Computed values

Crystal  Symmetry  Case  Method  Remark  Result  lab value
TiP-type zirconium monoarsenide  P63/mmc, No. 194  (11-20) slab, film 3.8 angstroms in thickness  r2SCAN  -  mean density of states in a window of roughly ±0.2 eV centred on E_F 0.483 states/eV per atom  -
PdNiGeSi  Pm  Al substituting for Ge (next to 2 Ge, 2 Ni and 4 Pd), 1 in 8  r2SCAN  -  mean density of states in a window of roughly ±0.4 eV centred on E_F 0.272 states/eV per atom  -
BiTeI (bismuth tellurium iodide)  P63mc, No. 186  sulfur replacing iodine (S_I), substituted fraction x = 1/8  PBE+D3(BJ)  doubtful: the moment doesn't fit the electron count, so bands are partly filled on this k-mesh  total magnetization of the cell 0.889 μB; largest on-site spin moment 0.161 μB  -
FeNiB2  -  (010) film, slab thickness of about 7 Å, indexed in the ordered cell, Fe atoms nearest the surface replaced with Pd  r2SCAN  -  mean density of states in a window of roughly ±0.2 eV centred on E_F 0.344 states/eV per atom; spin polarization around the Fermi energy 11.92 %; largest on-site spin moment 1.590 μB  -
SrAg2  Imma, No. 74  (110) slab, film 6.0 angstroms in thickness  PBE  -  mean density of states in a window of roughly ±0.2 eV centred on E_F 0.387 states/eV per atom  -
ordered NbAs0.5P0.5  Imm2, No. 44  (010) slab, film 5.1 angstroms in thickness  RPBE  -  mean density of states in a window of roughly ±0.2 eV centred on E_F 0.886 states/eV per atom  -
wurtzite cadmium(II) selenide  P63mc, No. 186  (10-10) slab, film 11.2 angstroms in thickness  HSE06@PBE  -  IP 6.22 eV  CdSe (P63mc): ionisation energy 6.65 eV
NiPb3P4  I-42m, No. 121  -  MACE-MPA-0 (machine-learned potential)  -  enthalpy of formation 0.12 eV/atom  -
HfSiO4 (hafnium(IV) silicate)  F-43m, No. 216  (110) slab, film 8.7 angstroms in thickness  PBE  -  surface energy σ 1.55 J/m2  -
Mo5Ge3  I4/mcm  -  revPBE  -  mean density of states in a window of roughly ±0.4 eV centred on E_F 0.690 states/eV per atom  -
Mo2CoNi  Pmmm, No. 47  (110) slab, film 6.5 angstroms in thickness  PBEsol  -  mean density of states in a window of roughly ±0.2 eV centred on E_F 1.357 states/eV per atom  -
CdSnAsP  I212121, No. 24  -  PBE  -  highest Γ-point phonon frequency of the simulation cell 303.8 1/cm; mixing enthalpy with respect to I-42d CdSnAs2 and I-42d CdSnP2 4.854 meV per atom  -
BiSb3Se3Te3  Pm, No. 6  sheet, 3-layer  PBE+D3(BJ)  doubtful: the gap is so narrow that the bands may be crossed or inverted  calculated bandgap energy 0.11 eV  -
NaCu4S4  P-3m1, No. 164  -  PBEsol  -  average volume per atom 16.4 Å³/atom  -
NbWS2Te2  P-6m2, No. 187  phosphorus replacing sulfur (P_S), 12.5% P substitution  LDA  doubtful: the cells may differ in a second way, such as a distortion that only some of them made, so their differences needn't come from the stated change  mean density of states in a window of roughly ±0.4 eV centred on E_F 0.537 states/eV per atom  -
BiSb3SeTe5  Cm  neutral Sb vacancy (site 3 of 3), 30-atom cell, from the pure elements  PBE+D3(BJ)  -  formation energy E_f 1.95 eV  -